First-principles data

With r2SCAN on HSE06 geometries, we obtain for S on N's site next to a vacancy of N in wurtzite AlN (P63mc) (charge -1, spin 1/2, about C1 symmetry, nucleus: Al with 3 N at 1.93 to 1.95 Å, 2.91 Å from the atom with the most spin) a ²⁷Al CQ of -5.26 MHz and a spin-up minus spin-down electron count in the atom's Voronoi cell of 0.149 electrons.
With hybrid DFT (HSE06), we obtain for a Ga–vacancy defect pair (Ga_Al–V_Al) in alpha-Al₂O₃ (charge -1, spin 1, about C1 symmetry, nucleus: Al with 6 O at 1.83 to 1.96 Å, 8.25 Å from the atom with the most spin) a ²⁷Al CQ of -1.90 MHz, an EFG asymmetry parameter η of 0.32, a spin-up minus spin-down electron count in the atom's Voronoi cell of -0.007 electrons, a site-projected net spin of s character (PAW sphere) of -0.003 electrons, a p-projected spin magnetization within the atom's PAW sphere of -0.005 electrons and a d-orbital spin population in the atom's PAW sphere of -0.001 electrons.